According to DFT (r2SCAN), half-Heusler NbRuSb (F-43m) has a κL anisotropy (max/min) at room temperature from the r²SCAN phonon BTE of 1.00, a lowest principal lattice thermal conductivity at room temperature from the phonon Boltzmann equation with r2SCAN force constants of 23.43 W/(m·K), a mean fractional phonon linewidth at room temperature from r²SCAN Boltzmann transport calculations of 0.3 %, a lattice contribution to the thermal conductivity at room temperature, maximized over direction (Boltzmann equation, r2SCAN functional) of 23.43 W/(m·K), a mean free path above which phonons carry half of the heat at room temperature (Boltzmann transport, r²SCAN) of 68.1 nm and a lattice contribution to the thermal conductivity at room temperature (directional average, single isotope per element, r2SCAN + BTE) of 24.27 W/(m·K). At the DFT (r2SCAN) level, orthorhombic Ca2Si (Pnma) shows a κL anisotropy (max/min) at room temperature from the r²SCAN phonon BTE of 1.14, a lowest principal lattice thermal conductivity at room temperature from the phonon Boltzmann equation with r2SCAN force constants of 2.22 W/(m·K), a mean fractional phonon linewidth at room temperature from r²SCAN Boltzmann transport calculations of 2.2 %, a lattice contribution to the thermal conductivity at room temperature, maximized over direction (Boltzmann equation, r2SCAN functional) of 2.53 W/(m·K), a mean free path above which phonons carry half of the heat at room temperature (Boltzmann transport, r²SCAN) of 12.4 nm and a lattice contribution to the thermal conductivity at room temperature (directional average, single isotope per element, r2SCAN + BTE) of 2.44 W/(m·K).